r2SCAN+rVV10 gives Ga2Cu2Ca5As4S2 (space group P6_3mc) a lowest energy change on exchanging the positions of two dissimilar atoms of 1.63 eV.